DFT results

crystal	symmetry	system	functional	result	measured
KScZr$_2$O$_6$	P4/mmm	-	r²SCAN	hole mass (harmonic mean over directions) 1.306 m_e	-
R-phase bismuth iron oxide	-	+2.25% biaxial strain in the (0001) plane, other dimensions held	PBEsol	hole mass (harmonic mean over directions) 3.715 m_e; largest spin moment on one atom 3.662 μB; energy relative to the unstrained cell 12.18 meV/atom; mean in-plane stress, positive in tension 7.205 GPa	unstrained BiFeO3 (R3c): ordered moment 3.8 μB (for Fe, approximate)